Calculated properties

Formula & Symmetry & System & Method & Remark & Result \\
\hline
Sr2AuO2Cl & R-3m, no. 166 & - & vdW-DF2 & - & volume 23.7 Å^3/atom \\
BaNiSn3 & I4mm, no. 107 & - & DFT-PBEsol & - & enthalpy of formation -0.55 eV/atom \\
YZrPb & P4/nmm, no. 129 & - & DFT (r2SCAN) & - & DOS near EF (about ±0.4 eV) 0.696 states/eV per atom \\
GaAl3N3P & Cm, no. 8 & -1.5% biaxial strain in the (010) plane & DFT (r2SCAN) & - & calculated energy gap 0.48 eV \\
Pd3NaAg2O6 & P2/m, no. 10 & - & SevenNet-0 (machine-learned potential) & - & enthalpy of formation -0.51 eV/atom \\
Lu3ScB8 & P6/mmm, no. 191 & +2% biaxial strain in the (11-20) plane, other dimensions held & OFR2 & - & DOS near EF (about ±0.4 eV) 0.288 states/eV per atom; strain-induced change in total energy 12.11 meV per atom; avg. in-plane stress (+ = tension) 8.753 GPa \\
TaCoRh & C2/m, no. 12 & - & DFT (r2SCAN) & - & unit-cell parameter a 8.224 Å; b-axis lattice constant 3.862 Å; lattice constant c 5.343 Å; crystal density 13.80 g/cm^3; mean nearest-neighbor separation 2.575 Å; conventional unit-cell parameter β 103.5 deg \\
TiNbRu6 & P4/mmm & - & OFR2 & - & DOS near EF (about ±0.2 eV) 1.179 states/eV per atom \\
Ga3P2As & P3m1, no. 156 & - & MS2 & - & calculated energy gap 1.63 eV \\
MoTaW4 & Cmmm, no. 65 & - & EAM (force field) & - & GH 134.5 GPa; Young's modulus E in the Hill approximation 347.5 GPa; Poisson's ratio (Voigt–Reuss–Hill average) 0.292; longitudinal wave speed cL in a polycrystal 5.136 km s⁻¹; transverse acoustic velocity vT in polycrystalline form 2.783 km s⁻¹; Debye temperature from elastic wave velocities 365.9 K \\
In2GaBAs4 & Pmm2, no. 25 & - & HSEsol & doubtful & electron effective mass 0.07 m_0 \\
Fe5Ru & Cmmm, no. 65 & - & DFT-PBEsol & - & DOS near EF (about ±0.2 eV) 1.000 states/eV per atom; near-EF spin polarization 28.43 %; GH 99.52 GPa; Young's modulus E in the Hill approximation 259.5 GPa; max. atomic spin moment ms 2.383 μB; Poisson's ratio (Voigt–Reuss–Hill average) 0.304 \\